Computed values

[HISS] inverse Heusler Fe2CoAl, (1 1 0) slab, film thickness 4.0 Å (remark: doubtful: the cells may be in different spin or electronic states, so their differences needn't come from the stated change): density of states N(E) averaged over approximately EF ± 0.2 eV = 0.292 states/eV per atom, spin polarization ratio near the Fermi energy = 19.13 %, highest spin moment of any atom = 3.158 μ_B
[MGGAC] diyttrium carbide, (11-20) film, ca. 7 Å thick, outermost yttrium exchanged for scandium: density of states N(E) averaged over approximately EF ± 0.2 eV = 0.852 states/eV per atom
[DFT-LDA] Pt4In (space group I4/m), (1 0 0) slab, film thickness 12.5 Å: density of states N(E) averaged over approximately EF ± 0.2 eV = 0.913 states/eV per atom
[TM] BaAu3Si (space group I4mm): density of states N(E) averaged over approximately EF ± 0.2 eV = 0.420 states/eV per atom
[DFT (PBEsol)] VFe2Pd6 (space group Fmmm) (remark: doubtful): density of states N(E) averaged over approximately EF ± 0.2 eV = 0.804 states/eV per atom, spin polarization ratio near the Fermi energy = -47.96 %, highest spin moment of any atom = 2.852 μ_B
[rVV10] ZrSn2Se6 (space group R-3) (remark: doubtful: it relaxed to a cell whose proportions differ from the given one's by over 8%): density of states N(E) averaged over approximately EF ± 0.2 eV = 0.344 states/eV per atom, GH = 12.76 GPa, isotropic Young's modulus in the Voigt–Reuss–Hill (VRH) scheme = 33.98 GPa, c11 = 77.77 GPa, c12 = 29.51 GPa, c13 = 22.35 GPa
[DFT (PBEsol)] YZr3 (space group P6_3/mmc), (0001) slab, film thickness 7.8 Å: density of states N(E) averaged over approximately EF ± 0.2 eV = 1.745 states/eV per atom
[OFR2] CaZn2Al2 (space group P4/nmm), (1 1 0) slab, film thickness 8.3 Å (remark: doubtful): density of states N(E) averaged over approximately EF ± 0.2 eV = 0.465 states/eV per atom
[HSE06 hybrid DFT] Ni8Ga2Sb, (001) film, thickness ≈ 11 Å, indices referred to the ordered cell, Ru substituted for the outermost Ni: density of states N(E) averaged over approximately EF ± 0.2 eV = 0.271 states/eV per atom, spin polarization ratio near the Fermi energy = 18.73 %, highest spin moment of any atom = 1.521 μ_B
[r²SCAN+SOC] ZrPd2Au (space group I4/mmm), (1 0 0) slab, film thickness 6.0 Å: density of states N(E) averaged over approximately EF ± 0.2 eV = 0.845 states/eV per atom
[DFT-LDA] YNpSb2 (space group P4/mmm), (1 1 0) slab, film thickness 6.1 Å: density of states N(E) averaged over approximately EF ± 0.2 eV = 2.659 states/eV per atom, spin polarization ratio near the Fermi energy = 96.08 %, highest spin moment of any atom = 3.807 μ_B
[HSE06 hybrid DFT] La6ZnGa5 (space group Immm), (0 0 1) slab, film thickness 7.9 Å: density of states N(E) averaged over approximately EF ± 0.2 eV = 0.853 states/eV per atom
[MS1] Y2Pt6Al, (001) film, about 12 Å thick (on the ordered crystal's own axes): density of states N(E) averaged over approximately EF ± 0.2 eV = 0.451 states/eV per atom
[r2SCAN meta-GGA] BaPdSiGe2 (space group I4mm): density of states N(E) averaged over approximately EF ± 0.2 eV = 0.378 states/eV per atom
[DFT (PBEsol)] SrLa2P (space group R3m): density of states N(E) averaged over approximately EF ± 0.2 eV = 1.332 states/eV per atom, Fermi velocity averaged over the Fermi surface = 1.947 10⁵ m/s
[HISS] RuCoCuAl (space group F-43m), (110) surface, 6.1 Å film (remark: doubtful: the cell's symmetry or starting geometry may have kept it from a lower structure): density of states N(E) averaged over approximately EF ± 0.2 eV = 0.207 states/eV per atom, spin polarization ratio near the Fermi energy = 13.91 %, highest spin moment of any atom = 1.933 μ_B
[r2SCAN meta-GGA] MgZr3Rh4 (space group R-3m), (11-20) slab, film thickness 11.4 Å: density of states N(E) averaged over approximately EF ± 0.2 eV = 0.499 states/eV per atom
[DFT-LDA] TiTa (space group P4/nmm), (100) surface, 14.7 Å film: density of states N(E) averaged over approximately EF ± 0.2 eV = 1.614 states/eV per atom
[DFT (PBEsol)] ScAuAg, (110) film, ca. 7 Å thick, outermost silver exchanged for palladium (remark: doubtful): density of states N(E) averaged over approximately EF ± 0.2 eV = 0.600 states/eV per atom
[DFT (PBEsol)] Ta5W (space group Cmmm): density of states N(E) averaged over approximately EF ± 0.2 eV = 1.101 states/eV per atom
[HSEsol] Mg4Pt2Ag (space group R-3m), (0001) slab, film thickness 14.2 Å: density of states N(E) averaged over approximately EF ± 0.2 eV = 0.305 states/eV per atom
[r2SCAN meta-GGA] MnRhSb (space group F-43m), (1 1 0) slab, film thickness 4.2 Å: density of states N(E) averaged over approximately EF ± 0.2 eV = 0.556 states/eV per atom, spin polarization ratio near the Fermi energy = -22.56 %, highest spin moment of any atom = 4.203 μ_B
[DFT-LDA] Hf2WIrO8 (space group Cmm2), (1 0 0) slab, film thickness 10.2 Å: density of states N(E) averaged over approximately EF ± 0.2 eV = 0.408 states/eV per atom
[rev-vdW-DF2] Sc4Rh2AuCu (space group R-3m): density of states N(E) averaged over approximately EF ± 0.2 eV = 0.618 states/eV per atom
[WC] CaAu2In2 (space group I4/mmm): density of states N(E) averaged over approximately EF ± 0.2 eV = 0.482 states/eV per atom
[DFT-LDA] Ni5Ga4Al (space group P4/mmm), (110) surface, 8.2 Å film (remark: doubtful): density of states N(E) averaged over approximately EF ± 0.2 eV = 0.575 states/eV per atom
[r²SCAN+rVV10] La3Pt2NiSn3 (space group P-62m): density of states N(E) averaged over approximately EF ± 0.2 eV = 0.341 states/eV per atom
[DFT-LDA] Mg2LaZn2, (100) film, thickness ≈ 9 Å, indices referred to the ordered cell, Ce substituted for the outermost La: density of states N(E) averaged over approximately EF ± 0.2 eV = 1.812 states/eV per atom, spin polarization ratio near the Fermi energy = 55.19 %, highest spin moment of any atom = 0.941 μ_B
[AM05] Co2Zn2Ga (space group P4/mbm): density of states N(E) averaged over approximately EF ± 0.2 eV = 0.430 states/eV per atom
[DFT (PBEsol)] CeRuSi3 (space group I4mm): density of states N(E) averaged over approximately EF ± 0.2 eV = 0.920 states/eV per atom
[vdW-DF3-opt1] TaCu (space group P4/nmm), (1 0 0) slab, film thickness 11.1 Å: density of states N(E) averaged over approximately EF ± 0.2 eV = 0.754 states/eV per atom
[optB88-vdW] WRh2Co (space group Ama2), (1 0 0) slab, film thickness 8.5 Å: density of states N(E) averaged over approximately EF ± 0.2 eV = 0.937 states/eV per atom, spin polarization ratio near the Fermi energy = -19.09 %, highest spin moment of any atom = 0.872 μ_B